First-principles data

TiZr2N [Immm], (100) face, 9.9 Å thick layer
functional: BEEF-vdW
E_vac − E_F: 3.12 eV

BiPd2Ca2 [P4/mbm], (100) face, 11.6 Å thick layer
functional: r2SCAN
E_vac − E_F: 2.86 eV

MgZnIn, (11-20) film, about 9 Å thick
functional: optB86b-vdW
E_vac − E_F: 4.22 eV

Ru2Mo [P6_3/mmc], (0001) face, 19.6 Å thick layer
functional: WC
E_vac − E_F: 4.85 eV

BaIn4Ge2 [P42/mnm], (001) surface, 11.2 Å film
functional: HSE06
E_vac − E_F: 3.77 eV

Ir2NpSi2 [P4/nmm], (100) face, 4.1 Å thick layer
functional: PBEsol+SOC
remark: not the ground state; doubtful: the run may have ended in a false, metastable or unconverged electronic or spin state
E_vac − E_F: 3.71 eV

Ga2Sc4O, (100) thin film, roughly 8 angstroms thick, using the ordered phase's crystallographic axes
functional: optB88-vdW
E_vac − E_F: 2.79 eV

AuCu2In4, (100) film, about 11 Å thick (on the ordered crystal's own axes), with Sn for the outermost In
functional: PBEsol
E_vac − E_F: 4.42 eV

RuCo2PtAl4 [R-3m], (11-20) surface, 8.3 Å film
functional: r2SCAN
E_vac − E_F: 4.91 eV

CuGeP2 [I-42d], (110) face, 3.7 Å thick layer
functional: r2SCAN
E_vac − E_F: 5.43 eV

CrCsTe2 [R-3m], (11-20) face, 6.2 Å thick layer
functional: r2SCAN
E_vac − E_F: 3.36 eV

YCu4Al2 [I4/mmm], (101) surface, 11.9 Å film
functional: HSE06
E_vac − E_F: 4.65 eV